DFT results

[rev-vdW-DF2//r²SCAN+rVV10] clean Mo(110), reaction C4H9S* → C4H9* + S* at a full inhibitor layer of butanethiol (bound by BuSH → C4H9S* + ½ H2; 5.9 per nm²), supercell area of 1.54 nm² (remark: r2SCAN+rVV10 missed its lab check on layers' densities and losses; the products may lie far above their lowest places): ΔE_rxn (adsorbed products) = -0.01 eV
[RPBE//rev-vdW-DF2] the reaction Ru(dmbd)* + O* → Ru* + CH3C(CH2)C(CH3)CH2O* on Ru(10-15), dmbd: 2,3-dimethylbutadiene (remark: this method puts whole depositions too far uphill): reaction energy relative to isolated adsorbed species, without coadsorbate interactions = 0.91 eV